{"formula": "tetragonal ThNBr", "sg": "P4/nmm", "xc": "r2SCAN+rVV10", "net spin moment [μB/atom]": 0.00}